Calculated properties

We ran DD-PBE0 on HSE06 geometries on Ti in an interstitial position in gallium nitride GaN (charge +2, spin 1, about C3v symmetry, nucleus: Ga with 4 N at 1.93 to 2.00 Å, 3.94 Å from the atom with the most spin, mean of 3 alike) (remark: the isotropic part lacks core polarization) and found that its Fermi contact term for ⁶⁹Ga is -2.03 MHz and its axial hyperfine coupling constant b of ⁶⁹Ga (with A∥ = a + 2b) is -0.26 MHz.